DFT results

crystal	space group	case	theory	remark	surface energy γ [J/m2]	experimental value
Nb2CuZn3	P63/mmc, #194	(10-10) face, 13.0 Å slab	BEEF-vdW	doubtful: it includes the strain energy of another functional's geometry	1.78	-
In3BiTe	P21/m, #11	(010) face, 4.7 Å slab	HSE06	doubtful: it includes the strain energy of another functional's geometry	0.15	-
double perovskite La2FeCoO6	R-3, #148	(11-20) face, 5.4 Å slab	PET-OMat-S+D3(BJ) (machine-learned potential)	-	1.21	-
V	Pm-3n, #223	(001) face, 6.5 Å slab	MS-PBEl	doubtful: it includes the strain energy of another functional's geometry	2.81	V (bcc, Im-3m): mean surface energy 2.5 J/m²
Mg2Tl	P-62m, #189	(10-10) face, 7.0 Å slab	PBEsol	-	0.65	-
CoPtCu4	P-3m1, #164	(10-10) face, 9.0 Å slab	EAM (force field)	-	2.00	-
WCrFeAl	F-43m, #216	(110) face, 6.2 Å slab	HSEsol	doubtful: it includes the strain energy of another functional's geometry	1.78	-
Pt4Cu5	I4/mmm	(001) surface, 5.7 Å film	GAM	doubtful: it includes the strain energy of another functional's geometry	1.59	-
NbVO5	P21/m	(010) surface, 7.4 Å film	PBEsol+U	doubtful: it includes the strain energy of another functional's geometry	0.69	-
VRh	Cmmm, #65	(100) face, 11.5 Å slab	vdW-DF	doubtful: it includes the strain energy of another functional's geometry	2.67	-
AuBiTe	P213, #198	(001) face, 10.3 Å slab	HSE06	doubtful: it includes the strain energy of another functional's geometry	0.22	-
Zr2VFe3	P63/mmc, #194	(10-10) face, 8.7 Å slab	PBEsol	doubtful	2.53	-
KYO2	P63/mmc, #194	(11-20) face, 5.1 Å slab	LDA	doubtful: it includes the strain energy of another functional's geometry	1.36	-
BaCuSn2	Cmcm, #63	(001) face, 4.6 Å slab	vdW-DF-C09	-	0.95	-
TiNb2Ga2	P4/mbm, #127	(100) face, 13.6 Å slab	mBEEF	doubtful: it includes the strain energy of another functional's geometry	2.56	-
Nb2WMoC4	P3m1, #156	(11-20) face, 4.4 Å slab	HSE06	doubtful: it includes the strain energy of another functional's geometry	3.23	-
CsCNSe	Pnma	(010) surface, 15.9 Å film	HSE06	-	0.07	-
Ba2Cu3O5	Immm, #71	(010) face, 3.9 Å slab	MACE-MPA-0 (machine-learned potential)	-	0.48	-
BaMgAgGe2	I-4m2, #119	(100) face, 4.5 Å slab	HSE06	doubtful: it includes the strain energy of another functional's geometry	0.81	-
RhCo3Ni2Al6	C2/m, #12	(001) face, 6.1 Å slab	HSE06	doubtful: it includes the strain energy of another functional's geometry	1.99	-
TiMoSi4	C2/m, #12	(001) face, 14.1 Å slab	r²SCAN+SOC	doubtful: it includes the strain energy of another functional's geometry	1.33	-
Ba2HfO4	I4/mmm, #139	(001) face, 20.0 Å slab	PBEsol	-	0.56	-
In4AlPSb4	Imm2, #44	(100) face, 6.7 Å slab	MACE-MPA-0 (machine-learned potential)	-	0.39	-
CdHgZn3Te5	Cm, #8	(010) face, 4.4 Å slab	PET-OMAD-S (machine-learned potential)	-	0.23	-